First-principles data

[Ru(cyclo-CH2CHCHCHCHCH)(CO)3] adsorbed on the (10-11) surface of ruthenium
functional: optB88-vdW//rev-vdW-DF2
remark: the same calculation in rev-vdW-DF2 missed its lab check; some starts fell apart, so it may be short-lived
formation energy referenced to solid Ru and gas-phase CH4, H2O and H2: 7.67 eV

Rh(hfac)(CO) adsorbed on Rh(211), hfac: hexafluoroacetylacetonate
functional: rev-vdW-DF2
remark: this method missed its lab check
formation energy (reference states: Rh(s), CH4(g), H2O(g), HF(g), H2(g)): 9.13 eV

O interstitial in amorphous In-Ga-Zn-O (In:Ga:Zn = 2:3:1), at a site where it rests at charge 0 as a peroxide ion, with O bonded to Ga at 1.94 Å, In at 2.12 Å, and O bonded to Ga at 2.00 Å, In at 2.61 Å, Fermi level at the conduction band minimum, against ½O2
functional: DFT-r2SCAN
remark: a learned potential made the glass; not checked against measurements, and a related check on crystals missed; a single hole may be bound too weakly; one site in one model; includes a lasting rearrangement of the glass
ΔEf (charge -1): -0.47 eV

Ti(CH3CH(CH3)O)2 adsorbed on Al-terminated γ-TiAl(110)
functional: optB88-vdW//rev-vdW-DF2
remark: the same calculation in rev-vdW-DF2 missed its lab check
formation energy referenced to solid Ti and gas-phase CH4, H2O and H2: 0.08 eV

CNH2 surface species on a NiSi2(111) slab with silicon termination
functional: rev-vdW-DF2
remark: this method missed its lab check
E_f [CH4(g)/NH3(g)/H2(g) reference]: 2.49 eV

F on O's site in amorphous In2O3, at an O site originally bonded to In at 2.05 Å, In at 2.11 Å, In at 2.20 Å, In at 2.23 Å, Fermi level at the conduction band minimum, against ½F2 and ½O2
functional: HISS
remark: a learned potential made the glass; not checked against measurements; one site in one model
ΔEf (charge +1): -1.16 eV

CH3C(CH)CH adsorbate on the Al/Ir-terminated IrAl(110) facet
functional: optB88-vdW//rev-vdW-DF2
remark: the same calculation in rev-vdW-DF2 missed its lab check
ΔE_form (ref. CH4(g) and H2(g)): 3.55 eV

H_i near the interfaces of the HfO2/SiO2/Si(110) stack, 2.7 Å into the amorphous SiO2 from interface 3, the second interface of SiO2 with HfO2, bonded to 1 O at charge +1, bonded to 1 Hf at charge -1, Fermi level at the VBM of Si, against H2 molecules
functional: HISS
remark: one site in one model; its depth differs with its charge; not checked against measurements
ΔEf, charge state +1: -0.04 eV
ΔEf, charge state -1: 2.45 eV

CoF surface species on a CoSi2(111) slab with silicon termination
functional: RPBE//rev-vdW-DF2
remark: the same calculation in rev-vdW-DF2 missed its lab check; some starts fell apart, so it may be short-lived
formation energy referenced to solid Co and gas-phase HF and H2: -0.48 eV

NiO(tmeda) adsorbed on Ni(111), tmeda: tetramethylethylenediamine
functional: r²SCAN+rVV10//rev-vdW-DF2
remark: the same calculation in rev-vdW-DF2 missed its lab check
formation energy (reference states: Ni(s), CH4(g), NH3(g), H2O(g), H2(g)): 4.67 eV

interstitial H near the interface of Si4O5N2 on Si(001), 0.9 Å into the Si from interface 2, bonded to 1 N at charge +1, bonded to 1 Si at charge -1, Fermi level at the VBM of Si, against H2 molecules
functional: DFT-HSE06
remark: one site in one model; its depth differs with its charge; not checked against measurements
ΔEf, charge state -1: 2.08 eV

O vacancy near the interface of Hf0.5Zr0.5O2/SiO2 on the (001) surface of Si, 1.8 Å into the amorphous Hf0.5Zr0.5O2 from interface 3, the second interface of SiO2 with Hf0.5Zr0.5O2, at a site bonded to 1 Hf + 1 Si, Fermi level at the VBM of Si, against O2 molecules
functional: HISS
remark: one site in one model; not converged with the cell's size; not checked against measurements
ΔEf, charge state +1: 7.29 eV